Calculated properties

Formula, Case, Theory, Remark, Oxygen-17 quadrupolar coupling C_Q [MHz], EFG asymmetry parameter η
amorphous InGaZnO4 with a low mass density of 5.24 g cm⁻³, "O atom (bonded to 2 In and 2 Zn; 2.70 Å from the defect) at an O vacancy holding one H (charge +1; as H on metal; the missing O was bonded to 1 In, 1 Ga and 1 Zn; nearest metals Zn at 1.8 Å, In at 2.0 Å, Ga at 2.8 Å, Zn at 3.0 Å and Zn at 3.3 Å)", r2SCAN meta-GGA, such values missed their lab check; a learned potential made the glass; the structure isn't a minimum in HSE06, -1.71, 0.53